| Formula | Space group | System | Functional | Result |
|---|---|---|---|---|
| GaAl$_2$As$_3$ | P3m1 | - | PBEsol | frequency of the lowest Γ-point optical mode (negative values denote imaginary frequencies) 59.63 cm^-1 |
| CoPtPd2Si5 | P3m1 | -3% uniaxial strain along [0001] | PBEsol | computed E$_{gap}$ 0.00 eV |